Task: estimate the DFT (r2SCAN) result for ZrFe₂SiP (I4mm, no. 107).
Answer: DOS at the Fermi level 0.49 per eV per atom